{"compound": "Co (cobalt)", "space_group": "P63/mmc", "system": "under a constant hydrostatic pressure of 8 GPa, in tension along [0001], other stresses relaxed, stress and strain counted from the hydrostatic state", "method": "DFT-PBEsol", "spacing of the Co-Co neighbours stretched most by the load at 0% strain in tension [Å]": 2.415, "spacing of the Co-Co neighbours stretched most by the load at 1% strain in tension [Å]": 2.429, "spacing of the Co-Co neighbours stretched most by the load at 2.5% strain in tension [Å]": 2.451, "spacing of the Co-Co neighbours stretched most by the load at 5% strain in tension [Å]": 2.488, "spacing of the Co-Co neighbours stretched most by the load at 7.5% strain in tension [Å]": 2.526, "spacing of the Co-Co neighbours stretched most by the load at 10% strain in tension [Å]": 2.564}